Calculated properties

Compound  Symmetry  Functional  Clamped-ion permittivity ε_∞ computed with the r2SCAN functional
VOF₃  P2₁/c  r2SCAN  2.47
beta-SrCN₂  -  r2SCAN  3.04
ordered Ge₀.₇₅Si₀.₂₅O₂  Immm  r2SCAN  3.80
AlBaLiSb₂  P3m1  r2SCAN  12.78